{"formula": "zinc blende GaN", "sg": "F-43m", "case": "oxygen incorporated on the nitrogen sublattice (O_N), 1-in-16 replacement", "xc": "SevenNet-l3i5+D3(BJ) (machine-learned potential)", "substitution energy E_sub [eV]": -1.51}
{"formula": "2H beta-GaSe", "case": "iodine incorporated on the selenium sublattice (I_Se), biaxial ε∥ = +2.4% on (0001), doping level 1/16", "xc": "PBE+D3", "remark": "doubtful: the cell isn't fully relaxed", "substitution energy E_sub [eV]": 1.05}
{"formula": "GaAl3O6", "sg": "R3", "case": "mercury incorporated on the aluminum sublattice (Hg_Al) (site 3 of 3), 1-in-12 replacement", "xc": "DFT-PBE", "substitution energy E_sub [eV]": 9.95}
{"formula": "LaCl3", "sg": "P-3", "case": "selenium incorporated on the chlorine sublattice (Se_Cl), 1-in-18 replacement", "xc": "WC", "remark": "doubtful: it includes the strain energy of another functional's geometry", "substitution energy E_sub [eV]": 3.09}
{"formula": "ScAlCl6", "sg": "R-3", "case": "Hg substituting for Al, 1 in 4", "xc": "DFT-PBE", "substitution energy E_sub [eV]": 5.03}
{"formula": "CdHgZnS3", "sg": "P3m1", "case": "Cu substituting for Zn, under +2% of biaxial strain in the (0001) plane (on the ordered crystal's own axes), 1 in 4", "xc": "DFT (r2SCAN)", "remark": "doubtful: it includes the strain energy of another functional's geometry", "substitution energy E_sub [eV]": 1.89}
{"formula": "HCdOCl", "sg": "P6_3mc", "case": "silver incorporated on the cadmium sublattice (Ag_Cd), 1-in-8 replacement", "xc": "SevenNet-0 (machine-learned potential)", "substitution energy E_sub [eV]": 2.48}
{"formula": "HfGeO4", "sg": "I41/a", "case": "Al substituting for Ge, 1 in 4", "xc": "DFT-PBE", "substitution energy E_sub [eV]": -1.40}
{"formula": "GaAlAsSb", "sg": "R3m", "case": "Si substituting for As, under +0.8% of biaxial strain in the (0001) plane (on the ordered crystal's own axes), 1 in 7", "xc": "PET-OMAD-S (machine-learned potential)", "substitution energy E_sub [eV]": 1.26}
{"formula": "GaAl5As6", "sg": "P3m1", "case": "indium incorporated on the gallium sublattice (In_Ga), 1-in-4 replacement", "xc": "DFT-PBEsol", "substitution energy E_sub [eV]": 0.32}
{"formula": "alpha-cristobalite SiO2", "case": "germanium incorporated on the silicon sublattice (Ge_Si), 1-in-8 replacement", "xc": "DFT (LDA)", "remark": "doubtful", "substitution energy E_sub [eV]": 3.78}
{"formula": "WMoSe2Te2", "sg": "P-6m2", "case": "Ta substituting for Mo, 1 in 4", "xc": "DFT (r2SCAN)", "remark": "doubtful: it includes the strain energy of another functional's geometry", "substitution energy E_sub [eV]": 0.13}
{"formula": "Ge9Si", "sg": "R3m", "case": "As substituting for Ge (site 4 of 9), 1 in 36", "xc": "PET-MAD-S 1.6 (machine-learned potential)", "substitution energy E_sub [eV]": 0.38}
{"formula": "Cd2SSe", "sg": "P3m1", "case": "tellurium incorporated on the selenium sublattice (Te_Se) (site 1 of 3), 1-in-9 replacement", "xc": "TPSS", "remark": "doubtful: it includes the strain energy of another functional's geometry", "substitution energy E_sub [eV]": 0.55}
{"formula": "Ge5Si9", "sg": "R3m", "case": "tin incorporated on the germanium sublattice (Sn_Ge) (site 4 of 5), 1-in-15 replacement", "xc": "DFT-PBE", "remark": "doubtful: it includes the strain energy of another functional's geometry", "substitution energy E_sub [eV]": 0.53}
{"formula": "Y2Sc3N5", "sg": "C2/m", "case": "Hf substituting for Sc (site 1 of 2), 1 in 9", "xc": "DFT-PBEsol", "remark": "doubtful", "substitution energy E_sub [eV]": -0.91}
{"formula": "GaAl3P2Sb2", "sg": "P-4m2", "case": "sulfur incorporated on the phosphorus sublattice (S_P), 1-in-8 replacement", "xc": "PET-OMat-S (machine-learned potential)", "substitution energy E_sub [eV]": -0.06}
{"formula": "Pb3Sn2S4Se", "sg": "Cm", "case": "gallium incorporated on the tin sublattice (Ga_Sn) (next to 3 S and 3 Se), 1-in-6 replacement", "xc": "DFT-PBE", "substitution energy E_sub [eV]": 0.65}
{"formula": "Sc2BiSbSe4Te2", "sg": "P1", "case": "sulfur incorporated on the tellurium sublattice (S_Te) (next to 2 Bi and 1 Sb), 1-in-6 replacement", "xc": "DFT (r2SCAN)", "remark": "doubtful: it includes the strain energy of another functional's geometry", "substitution energy E_sub [eV]": -0.34}
{"formula": "BaCaTi2O6", "sg": "Pmm2", "case": "lead incorporated on the calcium sublattice (Pb_Ca), 1-in-4 replacement", "xc": "DFT-PBE", "substitution energy E_sub [eV]": 4.01}
{"formula": "InGa2Al2As5", "sg": "Cm", "case": "silicon incorporated on the gallium sublattice (Si_Ga) (site 1 of 2), 1-in-6 replacement", "xc": "DFT-PBEsol", "remark": "doubtful", "substitution energy E_sub [eV]": 1.21}
{"formula": "NaAlSTe", "sg": "Pmm2", "case": "antimony incorporated on the tellurium sublattice (Sb_Te), 1-in-8 replacement", "xc": "DFT (r2SCAN)", "substitution energy E_sub [eV]": 1.03}
{"formula": "antifluorite Li2Se", "case": "iodine incorporated on the selenium sublattice (I_Se), 1-in-16 replacement", "xc": "DFT-PBE", "substitution energy E_sub [eV]": 2.27}
{"formula": "2H-MoS2", "sg": "P63/mmc", "case": "Fe substituting for Mo, 1 in 8", "xc": "optB88-vdW", "remark": "doubtful: it includes the strain energy of another functional's geometry", "substitution energy E_sub [eV]": 2.77}